Task: estimate the r2SCAN on HSE06 geometries result for a vacancy of B in h-BN (P63/mmc) (at the measured lattice, charge -2, spin 1/2, about Cs symmetry, nucleus: N with 3 B at 1.43 to 1.61 Å, part of the defect, 2.97 Å from the atom with the most spin) (remark: in a test radical the isotropic part was over 25% off the all-electron value).
Answer: isotropic ¹⁴N hyperfine coupling a -0.82 MHz and axial ¹⁴N hyperfine coupling b (A∥ = a + 2b) -0.12 MHz

Q: What does DD-PBE0 on HSE06 geometries give for a zinc-on-silicon substitution (ZnSi) in Si2N2O (#36) (charge -1, spin 1/2, about C1 symmetry, nucleus: N with 2 Si at 1.65 to 1.67 Å and 1 Zn at 1.93 Å, 3.02 Å from the atom with the most spin)?
A: The isotropic ¹⁴N hyperfine coupling a is 11.0 MHz, the axial ¹⁴N hyperfine coupling b (A∥ = a + 2b) is 2.38 MHz, the quadrupole coupling eQVzz/h of ¹⁴N is -1.69 MHz and the net spin on the atom (in its Voronoi cell) is 0.044 electrons.

Q: What does DD-PBE0 on HSE06 geometries give for a defect pair of an oxygen-on-nitrogen substitution and a nitrogen vacancy (ON–VN) in β-Si3N4 (charge +1, spin 1/2, on the N site with 3 Si at a mean 1.73 Å and the N site with 3 Si at a mean 1.74 Å, about Cs symmetry, nucleus: N with 3 Si at 1.71 to 1.73 Å, 2.79 Å from the atom with the most spin) (remark: this charge is never the stable one)?
A: The isotropic ¹⁴N hyperfine coupling a is 27.7 MHz, the axial ¹⁴N hyperfine coupling b (A∥ = a + 2b) is 6.77 MHz, the quadrupole coupling eQVzz/h of ¹⁴N is -1.69 MHz and the net spin on the atom (in its Voronoi cell) is 0.125 electrons.

Q: What does HSE give for a gallium vacancy (VGa) in wurtzite GaN (#186) (charge -1, spin 1, about Cs symmetry, nucleus: N with 3 Ga at 1.86 to 1.87 Å, 3.48 Å from the atom with the most spin, mean of 2 alike)?
A: The isotropic ¹⁴N hyperfine coupling a is 3.81 MHz, the axial ¹⁴N hyperfine coupling b (A∥ = a + 2b) is 1.59 MHz, the quadrupole coupling eQVzz/h of ¹⁴N is -1.88 MHz, the field-gradient asymmetry η is 0.05, the net spin on the atom (in its Voronoi cell) is 0.064 electrons and the net s spin on the atom (in its PAW sphere) is 0.004 electrons.